Q: What does r²SCAN+rVV10 give for NO adsorbed on bare α-quartz SiO2(0001), closed by siloxane bridges (coverage 0.70 per nm², intact) (remark: not checked against measurements)?
A: The energy of adsorption, negative when adsorption is favorable is -0.14 eV.